First-principles data

According to LDA, the (100) surface of SrAg2GeSi [I4mm] (6.6 Å film) (remark: doubtful: it includes the strain energy of another functional's geometry) has an E_surf of 1.12 J/m².

At the HSE06 level, a neutral vacancy on the O sublattice (next to 2 V) in Hf1 O9 Sr3 V2 [P3̄m1] (relative to the pure elements, supercell of 30 atoms) (remark: doubtful: it includes the strain energy of another functional's geometry) shows a defect formation enthalpy ΔH_f of 4.31 eV.

According to PBEsol, the (100) surface of NbCrTe5 [P21/m] (8.8 Å film) has an average nearest-neighbor distance ⟨d_NN⟩ of 2.660 Å, a slab thickness between the outermost nuclei of 6.767 Å and a shortest interatomic distance d_min of 2.563 Å.

According to mTASK, Pd1 Y1 Zn4 [F4̄3m] has a DOS within ~0.4 eV of E_F of 0.469 states/eV per atom.

According to HISS, the (101) surface of SrMg4 [I4/m] (12.8 Å film) has a DOS within ~0.2 eV of E_F of 0.432 states/eV per atom.

At the SevenNet-l3i5 (machine-learned potential) level, Pd4Au5 [I4/mmm] shows an atomic volume of 16.8 Å³/atom.

According to r²SCAN, Bi incorporated on the Au sublattice in L12-ordered Au₃Cu (substitution level 1/24) (remark: doubtful) has a DOS within ~0.4 eV of E_F of 0.307 states/eV per atom.

According to HSE06+D3(BJ), ordered HfS₁.₂Se₀.₈ [C2/m] has an average electron effective mass of 0.57 m0.